Computed values

Within PBEsol on HSE06 geometries, a rhenium substitutional on magnesium (ReMg) in MgO (magnesia) (charge +1, spin 1, about D4h symmetry, nucleus: Re with 6 O at 2.06 to 2.13 Å, part of the defect and with the most spin) (remark: transition-metal guests' couplings missed their lab check; the orbital term is left out, and may be large) is found to have an anisotropic ¹⁸⁷Re hyperfine constant b (A∥ = a + 2b) of 115 MHz.